DFT results

Crystal & Space group & Case & Functional & Remark & Result \\
\hline
MgCr5Te8 & F-43m, cubic & - & r2SCAN & - & D(E) averaged from about 0.4 eV below to about 0.4 eV above EF 0.258 states/eV per atom; spin polarisation in the vicinity of the Fermi level 88.81 %; largest local magnetic moment (spin contribution) 3.871 Bohr magnetons \\
YScAs & P4/nmm, tetragonal & (1 0 1) facet, t_film = 10.8 Å & optB86b-vdW & - & calculated band-gap energy 0.00 eV \\
KFeO2 (potassium ferrite) & I-42d, tetragonal & substitutional Rb impurity at the K site, 1 of 8 replaced & optB86b-vdW & - & net magnetic moment of the simulation cell (spin only) 0.000 Bohr magnetons; largest local magnetic moment (spin contribution) 3.436 Bohr magnetons \\
BeCd4Te5 & Cm, monoclinic & substitutional Sb impurity at the Te site (next to 1 Be), 1 of 15 replaced & r2SCAN & - & energy of substitution 1.75 eV \\
Ti2WC2 & R3m, rhombohedral & - & rVV10 & - & D(E) averaged from about 0.4 eV below to about 0.4 eV above EF 0.350 states/eV per atom \\
ordered Cd0.5Zn0.5Si0.5Ge0.5As2 & I-4, tetragonal & - & PET-MAD-S 1.6+D3(BJ) (machine-learned potential) & - & ΘD (elastic) 302.9 K \\
ordered Ba0.5Ca0.5As & P-6m2, hexagonal & substitutional Ge impurity at the As site, 1 of 16 replaced & r2SCAN & doubtful: the moment doesn't fit the electron count, so bands are partly filled on this k-mesh & calculated energy separation between the highest filled and lowest empty states 0.000 eV \\
V3Se4 & P63/m & (0001) surface, 5.0 Å film & PET-OMat-S (machine-learned potential) & - & specific surface energy 0.65 J m-2 \\
PbSnO3 (lead metastannate) & C2/m, monoclinic & (1 0 0) facet, t_film = 6.3 Å & r2SCAN & - & specific surface energy 0.35 J m-2 \\
HfAlC2 & P4/mmm, tetragonal & (1 1 0) facet, t_film = 13.5 Å & optB88-vdW & doubtful: it includes the strain energy of another functional's geometry & specific surface energy 1.58 J m-2 \\
In3GaTeS3 & Pm & neutral In vacancy (next to 1 Ga, 1 S and 4 Te), 32-atom cell, from the pure elements & LDA & doubtful: it includes the strain energy of another functional's geometry & E_form 2.44 eV \\
CsScCdBr6 & P312 & neutral Br vacancy, 27-atom cell, from the pure elements & MS2 & doubtful: it includes the strain energy of another functional's geometry & E_form 3.32 eV \\
WC-type molybdenum mononitride & P-6m2, hexagonal & substitutional Mg impurity at the Mo site, 1 of 27 replaced & r2SCAN & - & D(E) averaged from about 0.4 eV below to about 0.4 eV above EF 0.517 states/eV per atom \\
Ca5Ir3O12 & P-62m, hexagonal & substitutional C impurity at the O site (4-fold site), 1 of 24 replaced & LDA & doubtful: it includes the strain energy of another functional's geometry & energy of substitution 4.99 eV \\
Sc6Te3SeS2 & C2/m & - & PBEsol & - & D(E) averaged from about 0.4 eV below to about 0.4 eV above EF 0.477 states/eV per atom \\
YbAl2Si2 & P-3m1, trigonal & neutral H interstitial, simulation box of 30 atoms & r2SCAN & doubtful: the average over energy may be far from the value at the Fermi level itself, and can even change the other way & D(E) averaged from about 0.4 eV below to about 0.4 eV above EF 2.161 states/eV per atom \\
ordered Zr0.25Ti0.75V2 & P3m1, trigonal & substitutional Hf impurity at the Ti site (next to 1 Ti, 12 V and 3 Zr), 1 of 9 replaced & optPBE-vdW & - & D(E) averaged from about 0.4 eV below to about 0.4 eV above EF 1.679 states/eV per atom \\
ordered Hf0.5Zr0.5IrSb & P-42m, tetragonal & - & r2SCAN & - & D(E) averaged from about 0.4 eV below to about 0.4 eV above EF 0.227 states/eV per atom; shear modulus (VRH average) 69.03 GPa; isotropic Young's modulus in the Voigt–Reuss–Hill (VRH) scheme 179.9 GPa; elastic modulus C11 254.4 GPa; elastic modulus C12 103.3 GPa; elastic modulus C13 102.8 GPa \\
LaRuGe3 & I4mm & (100) surface, 4.4 Å film & BLYP & doubtful: it includes the strain energy of another functional's geometry & specific surface energy 0.62 J m-2 \\
SrCa2V2O8 & C2/m & - & r2SCAN & doubtful & electron effective mass m* 2.22 mₑ \\
CoNi2B & Cmcm, orthorhombic & - & r2SCAN & - & D(E) averaged from about 0.2 eV below to about 0.2 eV above EF 0.701 states/eV per atom; spin polarisation in the vicinity of the Fermi level -43.80 %; largest local magnetic moment (spin contribution) 1.605 Bohr magnetons \\
Nb3AlC2N2 & P3m1 & neutral N vacancy (next to 3 Al and 1 Nb), 32-atom cell & r2SCAN & - & D(E) averaged from about 0.4 eV below to about 0.4 eV above EF 0.455 states/eV per atom \\
PtTeSe4 & C2/m, monoclinic & two-dimensional structure, number of layers: 3 & rVV10 & - & cleavage energy 0.49 J m-2 \\
Ba3Sr3Mg2 & Immm & - & optB88-vdW & doubtful: it includes the strain energy of another functional's geometry & ΔHf 0.01 eV per atom \\
Cd6HgS6Se & R3m, rhombohedral & neutral Cd-site vacancy (site 4 of 6), simulation box of 42 atoms & r2SCAN & doubtful & net magnetic moment of the simulation cell (spin only) 0.136 Bohr magnetons; largest local magnetic moment (spin contribution) 0.233 Bohr magnetons \\
Ir7Rh2 & P-31m, trigonal & (11-20) facet, t_film = 7.0 Å & HSE06 & - & calculated band-gap energy 0.00 eV \\
ordered Cd0.5Zn0.5S0.25Se0.75 & R3m, rhombohedral & substitutional As impurity at the Se site (next to 4 Zn), 1 of 12 replaced & r²SCAN+D3(BJ) & doubtful: the moment doesn't fit the electron count, so bands are partly filled on this k-mesh & net magnetic moment of the simulation cell (spin only) 0.556 Bohr magnetons; largest local magnetic moment (spin contribution) 0.123 Bohr magnetons \\
SrPdIn & Pnma & (001) surface, 8.5 Å film & r2SCAN & - & D(E) averaged from about 0.2 eV below to about 0.2 eV above EF 0.644 states/eV per atom \\
Zr3GeO8 & I-42m, tetragonal & substitutional Ru impurity at the Zr site (8-fold site), 1 of 6 replaced & r2SCAN & - & cell parameter a 5.013 angstrom; length of lattice vector c 10.32 angstrom; avg. dopant–NN distance (8 neighbors) 2.180 angstrom; relative change in mean atomic volume -1.928 % \\
Tb2O2Te (terbium oxytelluride) & I4/mmm, tetragonal & (1 0 1) facet, t_film = 7.4 Å & HSE03 & - & net spin moment 2.40 μB per atom \\
ordered Sc3Hf0.5Zr0.5 & Pmm2, orthorhombic & - & LDA & doubtful: it includes the strain energy of another functional's geometry & ΔHf 0.05 eV per atom \\
NiCuAl4 & P-3m1, trigonal & neutral Cu-site vacancy, relative to the pure elements, supercell of 24 atoms & rVV10 & doubtful: it includes the strain energy of another functional's geometry & E_form 0.78 eV \\